Simulation summary

isolated slab of 5 cation layers cleaved from bulk Fm-3m fluorite CeO2 parallel to (111), each face losing 3 O per 51 Å² and gaining 2 F for every O lost
functional: r²SCAN+rVV10
remark: not checked against measurements
cation layer 1 effective coordination number (layers numbered from the surface, mean of top and bottom): 7.9
cation layer 2 effective coordination number (layers numbered from the surface, mean of top and bottom): 7.9
cation layer 3 effective coordination number (layers numbered from the surface, mean of top and bottom): 8.0

unsupported (100) nanosheet comprising 6 cationic layers of orthorhombic Pbcn-HfO2, Miller indices referred to a 4.9 × 5.7 × 5.2 Å cell, under -3% biaxial strain, clean surfaces
functional: r²SCAN+rVV10
remark: not checked against measurements; it may have no barrier to the lower form; only metastable
cation layer 1 effective coordination number (layers numbered from the higher-vacuum-level side): 4.9
cation layer 2 effective coordination number (layers numbered from the higher-vacuum-level side): 6.2
cation layer 3 effective coordination number (layers numbered from the higher-vacuum-level side): 5.6
cation layer 4 effective coordination number (layers numbered from the higher-vacuum-level side): 5.9
cation layer 5 effective coordination number (layers numbered from the higher-vacuum-level side): 6.6
cation layer 6 effective coordination number (layers numbered from the higher-vacuum-level side): 5.0

a free-standing (111) film of 5 cation layers cut from non-polar orthorhombic (Pbcn) Hf0.5Zr0.5O2, indexed on a 4.9 × 5.7 × 5.2 Å cell, Hf and Zr in alternate planes, with 2 × (O replaced by NH) on each face per 48 Å² cell
functional: r²SCAN+rVV10
remark: not checked against measurements; it may have no barrier to the lower form; sensitive to the arrangement of H; only metastable
cation layer 1 effective coordination number (layers numbered from the higher-vacuum-level side): 4.8
cation layer 2 effective coordination number (layers numbered from the higher-vacuum-level side): 5.8
cation layer 3 effective coordination number (layers numbered from the higher-vacuum-level side): 5.8
cation layer 4 effective coordination number (layers numbered from the higher-vacuum-level side): 5.9
cation layer 5 effective coordination number (layers numbered from the higher-vacuum-level side): 4.8

a free-standing (10-11) film of 6 cation layers cut from hexagonal (P-3m1) La2O3, indexed on a 3.9 × 3.9 × 6.1 Å cell, 2×1 cell, with 5 H2O taken up on each face per 55 Å² cell
functional: r²SCAN+rVV10
remark: not checked against measurements
cation layer 1 effective coordination number (layers numbered from the surface, mean of top and bottom): 6.7
cation layer 2 effective coordination number (layers numbered from the surface, mean of top and bottom): 6.2
cation layer 3 effective coordination number (layers numbered from the surface, mean of top and bottom): 5.8

unsupported 6-cation-layer slab model of the rutile (P42/mnm) TiO2 (100) surface, 2×2 cell, 1 × (3 O replaced by 2 N) on each face per 54 Å² cell
functional: r²SCAN+rVV10
remark: not checked against measurements
cation layer 1 effective coordination number (layers numbered from the higher-vacuum-level side): 4.2
cation layer 2 effective coordination number (layers numbered from the higher-vacuum-level side): 5.2
cation layer 3 effective coordination number (layers numbered from the higher-vacuum-level side): 5.9
cation layer 4 effective coordination number (layers numbered from the higher-vacuum-level side): 5.7
cation layer 5 effective coordination number (layers numbered from the higher-vacuum-level side): 5.3
cation layer 6 effective coordination number (layers numbered from the higher-vacuum-level side): 4.2